DFT results

When GaAl5P6 (space group Pmm2) is calculated with PBE+D3, the calculated smallest direct gap is 1.565 eV. We ran PBE0@PBE on tetragonal RbKO (space group P4/nmm, tetragonal) and found that its calculated smallest direct gap is 3.719 eV. When tetragonal LaLuAl2O6 (space group P4/mmm, tetragonal) is calculated with LAK, the calculated smallest direct gap is 4.379 eV. When rhombohedral Li7TaO6 (space group R3, rhombohedral) (+1.5% biaxial strain in the (0001) plane, other dimensions held) is calculated with DFT (PBE), the calculated smallest direct gap is 4.607 eV. When ScInN2 (space group R-3m) is calculated with DFT (r2SCAN), the calculated smallest direct gap is 2.824 eV. When hexagonal Si3P4 (space group P6_3/m, hexagonal) (at 1.5 GPa) is calculated with DFT (r2SCAN), the calculated smallest direct gap is 0.211 eV. We ran HSE06@PBE on tetragonal silicon disulfide and found that its calculated smallest direct gap is 3.925 eV. We ran GW (G0W0 from PBE) on alpha-cristobalite germanium dioxide and found that its calculated smallest direct gap is 5.831 eV. As measured, GeO2 (rutile, P42/mnm) has a band gap of 4.68 eV. We ran PBE0@PBE on rhombohedral HgPtF6 (space group R-3m, rhombohedral) (on the lattice of PbPtF6) and found that its calculated smallest direct gap is 2.672 eV. We ran GW (G0W0 from PBEsol) on A-lanthanum oxide (+2% uniaxial strain along [0001], other dimensions held) and found that its calculated smallest direct gap is 5.616 eV. When La2O3 (C-form, Ia-3) is measured, the optical gap is 5.6 eV (film, onset of strong absorption, UV absorption edge). When SnPtS4 (space group P-3m1) is calculated with hybrid DFT (HSE06), the calculated smallest direct gap is 2.091 eV. We ran rSCAN on orthorhombic ordered Si0.5Ge0.5 (space group Ama2, orthorhombic) (+4.5% shear strain between [001] and [010]) and found that its calculated smallest direct gap is 0.424 eV.